Within PBEsol, cesium hexafluoroiodate(V) (R-3m, no. 166) is found to have a lowest optical phonon at the zone centre (negative if imaginary) of -48.37 cm⁻¹, a mean electronic relative permittivity of 2.221, a long-wavelength refractive index (mean over directions) of 1.490 and a birefringence (extraordinary less ordinary index) of 0.007.